| Crystal | Symmetry | Case | Theory | Remark | Result |
|---|---|---|---|---|---|
| rhombohedral As1 In2 N1 (11-20) | R3m | 7.7 Å film | PW91 | - | VBM depth below vacuum 4.82 eV |
| rhombohedral C1 N1 Ti2 | R-3m | O_N, 25% O | DFT (r2SCAN) | - | density of electronic states g(E) within roughly 0.4 eV on either side of the Fermi level 0.328 states/eV per atom |
| CdPb2Br6 | - | sheet | vdW-DF-cx | - | VBM depth below vacuum 6.72 eV |
| CoNiSi4 | Pmmn | (100) surface, 7.5 Å film | DFT-LDA | - | electron work function 5.18 eV |
| tetragonal Hf1 N2 Zr1 (001) | I4_1/amd | 6.8 Å film | DFT (PBE) | - | electron work function 2.18 eV |
| cubic Re1 S1 Te1 | F-43m | - | DFT (r2SCAN) | - | theoretical direct band gap 0.752 eV |
| Hf2InC MAX phase | P6_3/mmc | neutral v_In, 32-atom cell, from the pure elements | DFT-LDA | - | ΔEf 3.04 eV |
| CrTaO4 | I-4m2 | - | DFT (PBE) | - | maximum local spin moment 2.804 Bohr magnetons |
| monoclinic Al2 In3 Sb5 | Cm | - | DFT (PBEsol) | - | theoretical band gap Eg 0.15 eV |
| orthorhombic Co1 Ni1 W2 (110) | Pmmm | 4.3 Å film | DFT (PBEsol) | - | density of electronic states g(E) within roughly 0.2 eV on either side of the Fermi level 1.241 states/eV per atom |
| rhombohedral Bi2 Fe1 O6 Ru1 | R3 | - | SevenNet-0 (machine-learned potential) | doubtful: the cell and its end members may not have kept one structure | energy relative to the composition-weighted average of BiRuO3 and BiFeO3 in their R3c forms -4.465 meV per atom |
| orthorhombic Si1 Ti1 | Pnma | Zn_Si, under +2.4% of biaxial strain in the (100) plane, 12.5% Zn | DFT (PBE) | - | lattice parameter along the a axis 6.449 Å; length of lattice vector b 3.738 Å; lattice parameter c 5.131 Å; average of the 9 shortest interatomic distances from the doping site 2.648 Å; ΔV_atom/V_atom 0.775 % |
| cubic Al3 In1 N4 | P-43m | - | DFT (r2SCAN) | - | K0 191 GPa |
| trigonal C1 N5 Zr6 | P-3m1 | neutral v_N (site 3 of 3), 36-atom cell, from the pure elements | DFT (r2SCAN) | doubtful | ΔEf 3.52 eV |
| orthorhombic Hf1 O3 Pb1 (001) | Pnma | 5.8 Å film | DFT (PBEsol) | - | VBM depth below vacuum 5.47 eV |
| Sb3GaSeS3Te2 | Cm | sheet, 2 layers | PBEsol+D3(BJ) | - | theoretical band gap Eg 0.17 eV |
| K2NaTaNb2O9 | Pm | - | DFT (PBEsol) | - | CBM effective mass 0.45 m0 |
| rhombohedral C1 Si3 | R-3m | B_C, 1 in 8 | DFT (r2SCAN) | - | lattice parameter along the a axis 3.440 Å; lattice parameter c 35.05 Å; average of the 4 shortest interatomic distances from the doping site 2.049 Å; ΔV_atom/V_atom 1.028 % |
| tetragonal Ag1 Au1 Co1 Ga1 (110) | P4mm | 6.1 Å film | DFT (PBEsol) | - | γ_surf 1.27 J/m² |
| orthorhombic La1 Na1 O6 Ti2 | Cmmm | - | DFT (PBE) | - | lattice parameter along the a axis 7.771 Å; length of lattice vector b 7.775 Å; lattice parameter c 3.929 Å; ρ_calc 4.948 g cm⁻³; mean distance to the closest neighbouring atom 2.086 Å; mean bond length at the Ti site for 6-fold coordination 1.962 Å |
| rhombohedral Hg1 S1 Se1 Zn1 | R3m | - | SevenNet-l3i5 (machine-learned potential) | - | atomic volume 25.2 Å³ per atom |
| Ga4NPAs2 | I-4 | O substituting for N, 1 in 4 | DFT (PBEsol) | doubtful | net μ_spin per cell 0.327 Bohr magnetons; maximum local spin moment 0.018 Bohr magnetons |
| monoclinic Bi1 Sb3 Se3 Te3 | Cm | - | PET-OMat-S (machine-learned potential) | - | G_Hill 13.93 GPa; isotropic Young's modulus in the Voigt–Reuss–Hill (VRH) scheme 32.69 GPa; VRH Poisson's ratio 0.173; longitudinal wave speed cL in a polycrystal 2.438 km s⁻¹; transverse acoustic velocity vT in polycrystalline form 1.532 km s⁻¹; θD^el 155.9 K |
| Cd1 Pb1 Pt1 | - | (110)-cut slab, about 9 Å thick, with Li for the outermost Cd | DFT (PBE) | doubtful | density of electronic states g(E) within roughly 0.2 eV on either side of the Fermi level 0.502 states/eV per atom |